{"compound": "wurtzite GaN", "space_group": "P63mc", "system": "As on N's site next to Cd on Ga's site, charge 0, spin 1/2, about Cs symmetry, nucleus: Ga with 4 N at 1.91 to 1.97 Å, 3.31 Å from the atom with the most spin", "method": "HSE06", "remark": "the isotropic part lacks core polarization", "A_iso(⁶⁹Ga) [MHz]": -10.7, "anisotropic part (A∥ − a_iso)/2 of the ⁶⁹Ga hyperfine interaction [MHz]": 0.33}